[ωB97M-V/SMD//B3LYP-D4 with no outer waters] [Y(C₂H₄NO₂)₂(H₂O)₄]⁺ dissolved in water, dodecahedral, singlet, ligand bound by 2 amine N and 2 carboxyl O; ligand, in any protonation state: glycinate: IAO partial charge of Y = 1.40 e, mean intrinsic atomic orbital charge per glycinate ligand = -0.54 e, mean IAO charge of the aqua ligands = 0.17 e, IAO charge on the most positive H = 0.433 e